Calculated properties

formula & symmetry & case & theory & result & measured \\
\hline
Sc$_4$TiTaC$_5$ & C2 & - & r2SCAN meta-GGA & density 5.33 g/cm³; energy above competing phases 20 meV/atom; cohesive energy 6.82 eV/atom; states at Fermi level 0.05 per eV per atom & - \\
Lu$_3$Y$_4$Pd$_4$ & I4/mmm & - & r2SCAN meta-GGA & density 8.27 g/cm³; energy above competing phases 70 meV/atom; cohesive energy 4.80 eV/atom; states at Fermi level 0.57 per eV per atom & - \\
PdSc$_{24}$Te$_{11}$S$_{24}$ & Pmmm & - & HSEsol & density 3.85 g/cm³ & - \\
Sr$_2$Ca$_4$Bi$_2$MgSiO$_6$ & Cmcm & - & r2SCAN meta-GGA & density 4.70 g/cm³; energy above competing phases 62 meV/atom; cohesive energy 5.04 eV/atom & - \\
Tl5Nb4Se8 & R3m & - & r2SCAN+rVV10 & density 7.88 g/cm³; energy above competing phases 45 meV/atom; cohesive energy 4.33 eV/atom; states at Fermi level 0.39 per eV per atom & - \\
CsCdScSe3 & Cmcm & - & r2SCAN meta-GGA & density 4.86 g/cm³; energy above competing phases 39 meV/atom; cohesive energy 3.70 eV/atom & - \\
Ba2HfSnO6 & P4/mmm & - & r2SCAN meta-GGA & density 7.73 g/cm³; energy above competing phases 15 meV/atom; cohesive energy 6.14 eV/atom & - \\
PbLa$_2$ZrO$_7$ & Imma & - & r2SCAN meta-GGA & density 7.03 g/cm³; energy above competing phases 7 meV/atom; cohesive energy 6.34 eV/atom & - \\
NiTeSe & Pmn21 & - & r2SCAN+D4 & density 7.09 g/cm³; energy above competing phases 49 meV/atom; states at Fermi level 0.10 per eV per atom & NiTeSe (kitkaite, hexagonal, P-3m1): density = 7.19 g/cm³ \\
Sn$_3$GeO$_8$ & Immm & - & r2SCAN meta-GGA & density 6.75 g/cm³; energy above competing phases 34 meV/atom; cohesive energy 4.81 eV/atom & - \\
Nb4C5 & Pm & no spin & r2SCAN meta-GGA & density 7.02 g/cm³; cohesive energy 7.37 eV/atom; states at Fermi level 0.30 per eV per atom & - \\
Ga2AlTaSb2O12 & P2/c & - & r2SCAN meta-GGA & density 6.93 g/cm³; energy above competing phases 25 meV/atom; cohesive energy 5.34 eV/atom & - \\
InAlP$_2$ & Pmc2$_1$ & - & r2SCAN meta-GGA & density 3.69 g/cm³; energy above competing phases 12 meV/atom; cohesive energy 3.75 eV/atom & - \\
K$_3$Na$_2$Au$_3$Hf$_4$O$_{12}$ & C2/m & - & r2SCAN meta-GGA & density 7.89 g/cm³; energy above competing phases 63 meV/atom; cohesive energy 5.56 eV/atom & - \\
Bi2W2O9 & Pbcn & - & r2SCAN meta-GGA & density 8.73 g/cm³; energy above competing phases -4 meV/atom; cohesive energy 5.54 eV/atom & - \\
Gd$_2$B$_4$O$_9$ & P$\bar{1}$ & - & r2SCAN meta-GGA & density 5.88 g/cm³; energy above competing phases -2 meV/atom; cohesive energy 6.93 eV/atom & - \\
Ga$_2$AlP$_3$ & Cmc2$_1$ & - & r2SCAN meta-GGA & density 3.52 g/cm³; energy above competing phases 11 meV/atom; cohesive energy 3.83 eV/atom & - \\
NaInSe2 & R-3m & - & r2SCAN+rVV10 & density 5.19 g/cm³; energy above competing phases -63 meV/atom; cohesive energy 3.31 eV/atom & - \\
LuCoSi & Pnma & - & r2SCAN meta-GGA & density 9.24 g/cm³; energy above competing phases -25 meV/atom; cohesive energy 5.29 eV/atom; states at Fermi level 0.58 per eV per atom & - \\
Y3Cd2Ga4Ge2 & P-3m1 & - & r2SCAN meta-GGA & density 6.32 g/cm³; energy above competing phases 35 meV/atom; cohesive energy 3.64 eV/atom; states at Fermi level 0.26 per eV per atom & - \\
K2HgTe & P4/mmm & - & r2SCAN meta-GGA & density 4.72 g/cm³; energy above competing phases 34 meV/atom; cohesive energy 2.00 eV/atom & - \\
AsTe$_3$ & P1 & - & r2SCAN+rVV10 & density 5.56 g/cm³; energy above competing phases 46 meV/atom; cohesive energy 2.60 eV/atom & - \\
Cu$_2$Mg$_8$S$_9$ & P$\bar{3}$1m & - & r2SCAN+rVV10 & density 3.11 g/cm³; energy above competing phases 52 meV/atom; cohesive energy 4.07 eV/atom & - \\
HfTiIr$_2$Pt$_4$ & I4/mmm & - & r2SCAN meta-GGA & density 18.91 g/cm³; energy above competing phases 65 meV/atom; cohesive energy 6.93 eV/atom; states at Fermi level 0.62 per eV per atom & - \\
AsTeS$_2$ & P1 & - & r2SCAN+rVV10 & density 3.81 g/cm³; energy above competing phases 63 meV/atom; cohesive energy 2.97 eV/atom & - \\
GeSb$_4$S$_7$ & C2/m & - & vdW-DF-cx & density 4.64 g/cm³; energy above competing phases 39 meV/atom & - \\
Mn$_3$InC & Pm$\bar{3}$m & - & r2SCAN meta-GGA & density 7.09 g/cm³; energy above competing phases -44 meV/atom; cohesive energy 4.05 eV/atom; states at Fermi level 0.47 per eV per atom & - \\
Zn$_5$Ga$_{16}$Sn$_3$SbAs$_{23}$ & P1 & - & r2SCAN meta-GGA & density 5.36 g/cm³; energy above competing phases 26 meV/atom; cohesive energy 3.09 eV/atom; states at Fermi level 0.17 per eV per atom & - \\
GdGe₃₉SbTe₈Se₃₁ & #1 & - & r2SCAN meta-GGA & density 5.30 g/cm³; energy above competing phases 89 meV/atom; cohesive energy 3.35 eV/atom & - \\
Sr3Se2Br2 & R-3m & - & r2SCAN+rVV10 & density 4.19 g/cm³; energy above competing phases 30 meV/atom; cohesive energy 4.40 eV/atom & - \\
Ni$_2$Si$_3$ & P6$_3$/mmc & - & r2SCAN meta-GGA & density 5.22 g/cm³; energy above competing phases 15 meV/atom; cohesive energy 5.05 eV/atom; states at Fermi level 0.27 per eV per atom & - \\
CaGd7Al7SiO24 & P1 & - & r2SCAN meta-GGA & density 7.07 g/cm³; energy above competing phases 25 meV/atom; cohesive energy 6.73 eV/atom & - \\